DFT results

| Compound | Space group | Method | Remark | Formation energy from the elements [eV per atom] |
|---|---|---|---|---|
| monoclinic GaAl<sub>2</sub>PO<sub>7</sub> | Cm | r2SCAN+D4 | - | -2.81 |
| Zr2MoPd | P4/mmm | DFT-LDA | - | -0.44 |
| rhombohedral SnCsP | R3m | GGA-PBEsol | - | -0.37 |
| tetragonal VTi<sub>2</sub>B<sub>2</sub> | P4/mbm | DFT-LDA | - | -0.69 |
| tetragonal RhWZr<sub>2</sub> | P4/mmm | OFR2 | - | -0.36 |
| SiCO2Cl | C2/m | r2SCAN+rVV10 | - | -1.05 |
| rhombohedral MoBa<sub>3</sub>O<sub>6</sub> | R-3 | MS1 | doubtful: it includes the strain energy of another functional's geometry | -2.66 |
| triclinic Si<sub>3</sub>GeS<sub>4</sub>Se<sub>4</sub> | P1 | r2SCAN+D3(BJ) | - | -0.59 |
| hexagonal Cu<sub>6</sub>AgSi | P-6m2 | HSE | doubtful: it includes the strain energy of another functional's geometry | 0.01 |
| monoclinic NbMoVS<sub>6</sub> | Cm | r²SCAN | doubtful: it includes the strain energy of another functional's geometry | -1.06 |
| tetragonal Al<sub>3</sub>CuBa | I4mm | r²SCAN | - | -0.24 |
| tetragonal Ga<sub>6</sub>ZnCa | P4/mmm | HSE | - | -0.10 |
| tetragonal In<sub>2</sub>CuAgSe<sub>4</sub> | I-4 | rev-vdW-DF2 | doubtful: it includes the strain energy of another functional's geometry | -0.38 |
| monoclinic YScSe<sub>3</sub> | P2<sub>1</sub>/m | r²SCAN | - | -2.04 |
| monoclinic NbCaSbO<sub>6</sub> | Cm | MACE-MPA-0 (machine-learned potential) | - | -2.44 |
| orthorhombic Zr<sub>2</sub>TeSe | Imma | DFT-LDA | - | -1.11 |
| YLuSi2O7 | C2 | r²SCAN | - | -3.50 |
| orthorhombic PtIrMoW | Pmmm | r2SCAN+rVV10 | - | -0.29 |
| orthorhombic AlGa<sub>3</sub>As<sub>2</sub>Sb<sub>2</sub> | Pmm2 | GGA-PBEsol | - | -0.19 |
| tetragonal Mg<sub>3</sub>Se<sub>2</sub>Te | I-4m2 | PET-OMat-S+D3(BJ) (machine-learned potential) | - | -1.07 |
| monoclinic MgCu<sub>2</sub>SiO<sub>4</sub> | C2/m | PBEsol+D3(BJ) | - | -1.90 |
| triclinic Cd<sub>2</sub>Zn<sub>2</sub>SeS<sub>3</sub> | P1 | BLYP | - | -0.67 |
| orthorhombic Sn<sub>2</sub>Si<sub>2</sub>CGe<sub>3</sub> | Pmm2 | r²SCAN | - | 0.35 |
| monoclinic Au<sub>3</sub>CaSr<sub>2</sub>Si<sub>6</sub> | C2/m | DFT-LDA | - | -0.41 |